Calculated properties

PBEsol predicts that IrPSe (#198) (remark: without LO-TO splitting) has an ω_max(Γ) of 423 cm-1.